First-principles data

Task: estimate the PBE+D3(BJ) result for rhombohedral LaAgSeTe in R3m, No. 160 (at 4 GPa) (remark: doubtful: the cells may differ in a second way, such as a distortion that only some of them made, so their differences needn't come from the stated change).
Answer: change in volume -8.920 %